Relaxed structures from a DFT study of Hf on Si's site near the interface of orthorhombic Hf0.5Zr0.5O2(100) on amorphous SiO2

They can include metastable forms and reference structures, such as a clean host or a free molecule. Learned potentials proposed many of the starting structures, and made any amorphous part.

A periodic cell (Hf51O348Si73Zr50, charge +3, net moment 1 μB), relaxed in HSE06:
522
Lattice="11.3553 11.343 0 -11.2586 11.343 0 0 0 25.8547" pbc="T T T"
O -0.39 5.377 0.037
O 2.732 5.947 0.049
O -1.608 19.354 0.029
O -0.054 21.558 0.05
O -1.408 7.797 0.102
O -0.295 10.339 0.053
O 4.617 7.766 0.212
O -3.935 8.822 0.249
O 6.815 12.38 0.221
O -4.532 12.456 0.159
O 2.927 17.356 0.163
O -6.285 7.641 0.255
O 7.101 8.796 0.283
O 2.312 10.653 0.289
O -8.853 10.894 0.343
O -1.965 13.275 0.287
O 9.375 13.28 0.312
O 0.38 18.155 0.284
O 4.899 15.443 0.447
O -6.355 15.608 0.38
Zr -2.161 15.498 0.948
Hf 1.114 16.342 0.917
Hf -7.724 9.266 1.021
Zr -8.843 13.065 0.967
Zr 2.441 13.252 0.989
Zr -2.216 4.097 1.101
Hf 1.281 4.871 1.238
Zr 0.029 8.728 1.246
Zr 0.027 19.922 1.232
Zr 4.596 5.938 1.283
Zr -4.469 10.737 1.262
Zr 6.852 10.675 1.331
Hf -5.365 14.2 1.333
Zr 4.696 17.183 1.294
Hf 3.607 9.525 1.386
Hf 10.52 11.927 1.419
Hf 5.942 14.11 1.392
Hf -3.058 18.762 1.4
Hf -3.105 7.385 1.49
Hf -0.83 12.014 1.454
O 1.896 8.342 1.716
O 8.792 10.739 1.72
O -0.378 3.646 1.816
O -2.524 10.778 1.785
O 4.269 12.911 1.805
O -7.011 13.042 1.798
O -0.358 15.067 1.831
O -4.726 6.21 1.933
O -4.749 17.639 1.855
O 1.919 19.83 1.872
O 0.9 1.065 2.449
O -5.947 10.117 2.412
O -3.611 14.714 2.418
O 2.063 14.804 2.424
O 1.984 3.337 2.513
O 3.028 5.544 2.504
O 5.325 10.116 2.506
O 0.989 12.465 2.481
O 7.76 14.689 2.462
O -2.423 5.631 2.608
O -1.385 7.985 2.564
O -2.42 16.989 2.577
O -1.38 19.283 2.576
O -7.151 7.955 2.652
O -0.251 10.255 2.66
O -4.782 12.407 2.718
O 3.302 16.958 2.687
O -0.242 21.571 2.698
O 0.625 6.22 2.795
O 4.122 7.914 2.751
O 6.519 12.39 2.773
O 0.748 17.526 2.903
O -3.805 8.655 2.985
O 7.472 8.747 2.956
O 2.999 10.723 3.001
O -8.278 10.822 3
O 5.356 15.352 3.033
O -6.011 15.485 2.967
O -1.536 1.616 3.101
O -1.474 13.011 3.12
Zr -6.639 11.88 3.619
Zr 0.3 14.241 3.629
Zr 2.476 18.69 3.615
Zr 0.2 2.799 3.672
Zr -4.289 5.13 3.719
Zr 2.383 7.327 3.667
Zr -2.049 9.721 3.739
Zr 4.692 11.911 3.706
Zr -4.212 16.489 3.655
Zr 9.274 9.703 3.752
Hf 3.439 4.059 4.019
Hf -1.025 6.338 4.039
Hf -5.669 8.62 3.978
Hf 5.673 8.595 4.04
Hf -10.034 10.873 3.978
Hf 1.233 10.948 4.027
Hf -3.329 13.186 4.024
Hf 3.478 15.454 4.045
Hf -0.961 17.665 4.02
Hf 8.007 13.157 4.062
O 1.258 8.827 4.427
O -0.946 4.279 4.503
O -5.48 6.558 4.493
O 5.842 6.558 4.49
O -3.209 11.126 4.519
O 8.097 11.119 4.544
O -7.716 13.366 4.478
O 3.54 13.353 4.463
O -0.921 15.616 4.507
O 1.313 20.152 4.495
O 0.519 1.266 5.019
O 2.779 5.809 5.036
O -6.238 10.372 5.027
O 0.544 12.674 5.043
O -3.975 14.937 5.04
O -1.731 8.116 5.058
O 5.049 10.36 5.063
O 7.353 14.907 5.083
O 2.8 17.189 5.128
O -1.691 19.453 5.063
O 1.682 3.548 5.242
O -2.819 5.841 5.225
O -0.565 10.406 5.247
O 1.734 14.921 5.226
O -2.783 17.187 5.218
O -7.352 8.105 5.256
O 3.945 8.083 5.304
O 6.215 12.645 5.335
O -5.058 12.66 5.328
O -0.537 21.724 5.277
O 0.267 6.573 5.632
O -4.334 8.849 5.659
O 6.974 8.844 5.682
O -8.813 11.108 5.695
O 2.482 11.118 5.691
O 9.258 13.394 5.741
O -6.574 15.621 5.698
O 4.744 15.631 5.709
O 0.236 17.896 5.697
O -2.103 13.395 5.75
Zr -2.205 4.1 6.329
Zr 4.583 6.35 6.308
Zr 0.07 8.657 6.283
Zr -4.453 10.914 6.297
Zr 6.853 10.906 6.329
Zr -8.938 13.148 6.3
Zr 2.345 13.177 6.314
Zr -2.157 15.447 6.311
Zr 4.612 17.719 6.308
Zr 0.13 19.985 6.284
Hf -3.202 7.453 6.609
Hf -7.652 9.703 6.62
Hf 3.644 9.7 6.642
Hf -0.911 12.012 6.631
Hf 10.418 11.977 6.629
Hf -3.128 18.781 6.616
Hf 1.361 5.137 6.654
Hf -5.404 14.243 6.673
Hf 5.894 14.246 6.692
Hf 1.405 16.505 6.668
O -4.881 6.255 7.105
O 1.908 8.598 7.11
O -4.834 17.611 7.114
O 1.976 19.938 7.128
O -0.362 4.024 7.159
O -2.626 10.855 7.161
O 8.676 10.866 7.186
O -7.12 13.117 7.193
O 4.175 13.112 7.19
O -0.319 15.35 7.16
O 0.829 1.151 7.57
O 3.126 5.693 7.648
O -1.401 7.968 7.618
O 0.874 12.494 7.596
O -1.357 19.317 7.643
O -5.891 10.255 7.653
O 5.407 10.252 7.669
O -3.635 14.805 7.711
O 7.678 14.794 7.719
O 3.192 17.025 7.692
O -2.54 5.711 7.84
O -0.279 10.243 7.816
O -2.489 17.059 7.844
O -0.225 21.578 7.825
O 1.985 3.42 7.939
O -7.033 8.002 7.856
O 4.256 8.006 7.884
O 2.029 14.761 7.933
O -4.735 12.53 7.971
O 6.568 12.522 7.974
O 0.749 6.299 8.303
O -3.781 8.59 8.31
O 7.524 8.597 8.319
O 0.805 17.643 8.328
O -1.528 1.785 8.408
O -8.227 10.856 8.354
O 3.064 10.853 8.364
O -1.484 13.128 8.404
O -6.02 15.343 8.402
O 5.29 15.324 8.414
Zr -4.369 5.24 8.925
Zr 2.494 7.446 8.887
Zr 9.231 9.75 8.898
Zr -2.087 9.759 8.893
Zr -4.317 16.582 8.931
Zr 2.557 18.796 8.889
Zr 0.185 2.9 8.958
Zr -6.501 12.001 8.972
Zr 4.796 12.001 8.981
Zr 0.227 14.251 8.963
Hf -10.072 10.832 9.144
Hf -1.093 6.431 9.182
Hf 1.218 10.845 9.155
Hf -1.043 17.781 9.194
Hf -5.601 8.728 9.296
Hf 5.706 8.719 9.307
Hf 3.429 4.04 9.37
Hf -3.323 13.291 9.36
Hf 7.989 13.286 9.362
Hf 3.468 15.398 9.368
O 1.216 8.792 9.638
O 1.263 20.126 9.643
O -5.599 6.635 9.671
O 5.711 6.632 9.683
O -0.987 4.374 9.816
O -0.938 15.721 9.82
O -3.002 11.3 9.949
O 8.321 11.299 9.98
O -7.698 13.334 9.995
O 3.589 13.33 10
O 0.686 1.24 10.057
O 0.683 12.584 10.106
O 2.738 5.844 10.235
O -1.698 8.174 10.213
O -6.136 10.491 10.246
O 5.162 10.486 10.25
O -1.65 19.522 10.232
O 2.781 17.194 10.252
O -2.888 5.99 10.397
O -0.589 10.399 10.357
O -3.946 15.07 10.403
O 7.355 15.066 10.398
O -2.835 17.335 10.405
O -0.529 21.745 10.355
O -7.406 8.224 10.524
O 3.898 8.216 10.55
O 1.627 3.558 10.638
O -5.05 12.817 10.628
O 6.248 12.809 10.619
O 1.665 14.907 10.626
O -4.266 8.989 10.919
O 7.03 8.98 10.937
O 0.02 6.577 10.991
O -6.582 15.676 11.037
O 4.719 15.679 11.035
O 0.069 17.919 11.006
O -2.145 2.23 11.135
O -9.032 10.857 11.1
O 2.264 10.865 11.117
O -2.081 13.579 11.125
Zr 0.13 8.686 11.443
Zr 4.501 17.777 11.443
Zr 0.19 20.032 11.446
Zr -2.275 4.301 11.498
Zr 4.455 6.424 11.454
Zr -9.069 12.894 11.514
Zr 2.228 12.906 11.528
Zr -2.212 15.641 11.502
Zr -4.563 10.987 11.69
Zr 6.73 10.977 11.694
Hf -1.254 11.781 11.669
Hf 10.007 11.755 11.661
Hf -3.071 7.584 11.83
Hf -3.019 18.922 11.847
Hf 1.225 5.283 11.854
Hf 1.286 16.635 11.865
O -4.925 6.429 12.134
Hf -5.359 14.409 12.122
Hf 5.946 14.405 12.107
O 6.384 6.406 12.151
O 1.818 8.253 12.271
Hf -7.948 9.535 12.33
Hf 3.346 9.518 12.328
O 1.883 19.608 12.273
O 0.283 1.486 12.515
O -0.443 4.01 12.482
O -0.382 15.357 12.511
O 8.442 11.13 12.602
O -2.844 11.161 12.577
O 0.329 12.853 12.605
O 3 5.825 12.827
O 3.064 17.186 12.831
O -1.414 8.209 12.867
O -0.341 10.348 12.933
O -1.349 19.54 12.874
O -0.292 21.689 12.93
O -2.539 5.83 12.988
O -7.793 12.31 12.967
O 3.51 12.339 12.975
O -2.477 17.166 12.992
O -6.117 10.407 13.086
O 5.166 10.406 13.083
O -5.185 12.633 13.135
O 6.119 12.626 13.125
O -6.693 7.788 13.156
O 4.617 7.758 13.183
O -3.807 15.177 13.218
O 7.486 15.188 13.202
O 1.848 3.255 13.317
O 1.956 14.635 13.281
Si 0.235 2.849 13.361
Si 0.341 14.24 13.417
O -4.018 8.329 13.508
O 7.291 8.31 13.524
O -6.765 14.765 13.545
Si -5.205 7.288 13.552
Si 6.11 7.261 13.571
O 4.585 14.784 13.558
O 0.795 5.86 13.764
Si -6.464 11.855 13.794
Si 4.837 11.859 13.789
O 0.866 17.214 13.779
Si -0.978 9.302 14.014
Si -0.901 20.634 14.015
Si -3.524 5.187 14.133
Si -3.441 16.514 14.149
O -8.587 9.88 14.185
O 2.699 9.861 14.181
Si 2.268 6.127 14.324
Si 2.342 17.492 14.329
Si 3.145 3.501 14.395
Si 3.231 14.875 14.392
O -4.846 6.064 14.586
O -4.762 17.387 14.61
O -0.514 2.528 14.704
O 0.296 8.738 14.809
O 0.38 20.077 14.805
O -0.204 14.044 14.868
O -2.119 9.624 15.11
O 9.226 9.596 15.12
O 2.879 4.887 15.17
O 2.517 7.446 15.194
Si 1.863 8.934 15.188
O 2.965 16.257 15.172
O 2.601 18.809 15.2
Si 1.939 20.293 15.195
O -6.485 12 15.418
O 4.819 12.004 15.411
O -2.682 4.991 15.486
O -8.362 13.685 15.489
O 2.974 13.732 15.504
O -2.563 16.308 15.482
O -10.98 11.549 15.9
O 0.401 11.64 15.96
Si -0.34 1.678 16.068
Si -0.179 13.122 16.193
O -1.843 7.367 16.408
Si -7.133 13.157 16.388
Si 4.207 13.175 16.384
O -1.717 18.666 16.41
Si -2.122 8.957 16.604
O -1.731 12.953 16.591
O 5.235 14.436 16.553
O -6.161 14.458 16.556
Si -2.013 20.252 16.599
Si -1.916 5.781 16.689
O 1.764 9.556 16.699
O 9.53 12.861 16.655
Si -1.832 17.088 16.715
O 1.84 20.917 16.707
O -0.487 5.05 16.893
O 0.58 2.617 16.992
Si 0.519 10.498 17.128
O -0.438 16.339 17.053
Si 0.57 21.828 17.133
O 0.626 13.975 17.302
O 7.827 9.114 17.387
O -3.531 9.167 17.426
O -0.876 9.679 17.365
O -3.746 14.373 17.407
O -0.794 20.972 17.398
O 7.647 14.427 17.501
Si -5.208 14.898 17.784
Si 6.15 14.899 17.806
Si -0.045 3.82 17.857
O -7.569 12.731 17.898
O 3.749 12.75 17.886
Si -2.507 13.494 17.892
Si 8.888 13.541 17.967
O -2.616 5.571 18.115
Si -0.136 15.146 18.122
O -5.158 16.484 18.135
O -2.617 16.9 18.097
O 6.185 16.488 18.155
O 0.778 11.349 18.487
O -10.548 11.393 18.462
O -1.315 3.141 18.638
O -3.033 12.22 18.71
O -1.473 14.428 18.724
O 1.141 4.335 18.807
Si -4.225 8.905 18.895
Si 7.203 8.906 18.881
O 8.332 12.358 18.891
Si -3.925 5.804 18.997
Si -3.916 17.138 18.983
O -5.712 14.096 19.095
O 5.608 14.089 19.093
O -5.838 9.009 19.192
O 5.62 9.158 19.19
O -3.946 7.376 19.288
O 7.335 7.362 19.292
O 0.754 15.661 19.34
O 1.71 6.902 19.434
Si -7.004 13.172 19.372
Si 4.294 13.196 19.363
O 1.353 18.219 19.689
O 0.675 9.277 19.909
O -3.549 9.948 19.93
O 8.01 9.893 19.869
Si 1.328 5.417 19.958
Si 0.342 10.847 19.957
Si -2.755 11.344 20.025
O 0.716 20.727 19.968
Si 0.44 22.299 19.978
Si 8.62 11.36 20.112
O -1.212 11.022 20.23
O -6.562 11.853 20.166
O 4.711 11.884 20.184
O 3.252 8.902 20.274
O -3.82 5.06 20.423
Si 1.796 8.234 20.363
O 10.184 11.246 20.361
O -7.948 13.978 20.437
O 3.331 14.004 20.406
O -3.82 16.377 20.399
Si 1.231 16.764 20.383
O -8.181 8.657 20.462
Si -6.581 8.743 20.627
Si 4.83 8.894 20.586
Si 1.623 19.561 20.551
O -0.037 5.502 20.843
O 2.486 5.002 21.004
O 2.69 16.433 20.967
O -10.068 11.746 21.09
O 1.097 11.656 21.121
O 5.199 7.501 21.346
O -3.194 12.238 21.276
O 5.141 15.667 21.269
O -6.241 15.781 21.266
O -6.053 7.405 21.379
O 7.979 12.032 21.41
Si 3.534 3.878 21.473
Si 3.619 15.23 21.454
O -6.209 9.895 21.709
O 5.199 9.987 21.727
Si -6.531 11.462 21.739
Si 6.662 15.923 21.687
Si -4.698 15.962 21.678
O 0.241 16.869 21.669
Si 4.74 11.526 21.762
O 1.355 7.879 21.889
O 1.067 19.316 22.061
O -4.09 14.592 22.248
O 7.344 14.557 22.2
Si -3.986 13 22.417
Hf 0.195 6.451 22.493
O 3.308 11.649 22.458
O -7.916 11.731 22.478
O -5.445 12.337 22.547
Si 7.277 12.977 22.467
Si -9.497 11.944 22.569
Si 1.731 11.913 22.563
O 5.744 12.48 22.597
O -4.707 17.151 22.799
Si 0.495 17.992 22.813
O -4.753 5.714 22.851
Si -5.781 6.968 22.911
Si 5.47 7.003 22.852
O 3.397 14.957 23.047
O 3.375 3.623 23.083
O 1.416 2.067 23.188
O 1.435 13.393 23.156
O 4.084 6.473 23.542
O 1.528 5.642 23.639
O -1.423 6.515 23.608
O -10.072 10.867 23.654
O 1.123 10.878 23.677
O 4.202 17.972 23.687
O -0.859 18.138 23.683
O -5.06 8.158 23.773
O 5.971 8.213 23.819
O -3.141 12.788 23.789
O 8.118 12.772 23.842
O 1.679 17.605 23.835
Si 2.525 14.139 24.135
Si 2.505 2.791 24.184
Si 2.733 6.379 24.361
O 2.248 8.069 24.623
Si 2.913 18.271 24.646
O 0.974 8.088 24.881
O -7.921 13.042 25.012
O 3.299 13.037 25.024
O 2.802 19.803 25.147
Si -1.458 6.372 25.184
Si -10.175 11.045 25.237
Si -5.336 8.646 25.265
Si 5.696 8.713 25.312
Si 1.027 11.082 25.258
Si -3.339 13.29 25.278
Si 7.978 13.255 25.341
Si -1.092 17.822 25.264
O 1.892 14.921 25.476
O -0.599 16.173 25.531
O 1.858 3.491 25.58
O -6.004 10.077 25.643
O -3.831 14.789 25.642
O 7.473 14.739 25.736
O 0.577 1.164 25.763
O -2.842 5.801 25.845
O 5.11 10.161 25.768
O 0.659 12.559 25.832
O -2.635 17.265 25.825
